DFT results

TASK predicts that a near-interfacial (V_O + H) defect in the a-Al2O3/bixbyite In2O3(001) heterostructure (0.0 Å past interface 1 into the bixbyite In2O3) (remark: one site in one model; the passivant doesn't stay bonded at the defect; a nearby site is lower; a lower state of another sort isn't counted; the same calculation in HSE06 missed its lab check) has an E(+3/+1) − E_V in bixbyite In2O3 of 1.01 eV.